v2-sregTM predicts that the (001) surface plane of Np2Se5 (P4_2/nmc) (15.5 Å slab) (remark: doubtful: the k-mesh, or the interpolation on it, may be too coarse) has a net magnetic moment of 0.9 μB/atom.